r2SCAN+rVV10 run on AuMnKS₂ [Cmme, #67] finished: hole effective mass along [001] = 1.1 m₀, hole effective mass along the a axis = 1.9 m₀, m*_h,b = 12 m₀